Simulation summary

| Crystal | Space group | Case | Method | Result |
|---|---|---|---|---|
| Ge₂N₂O | Cmc2₁ | ε_[010] = -1%, uniaxial | PBE0@PBE | calculated Eg (direct) 5.190 eV |
| Al₄In₂P₅Sb | P3m1 | biaxial ε∥ = +0.5%, (101̄0) plane | HSE06 | calculated Eg (direct) 1.258 eV; elastic strain energy 0.556 meV atom⁻¹; average of the two in-plane principal stresses (tension taken as positive) 0.757 GPa |
| HfS₂ | P4₂/nmc | - | HISS | calculated Eg (direct) 1.925 eV; mh* (harmonic average over directions) 0.439 m0 |
| Sc2CF2 | R-3m | - | GLLB-SC | calculated Eg (direct) 2.579 eV |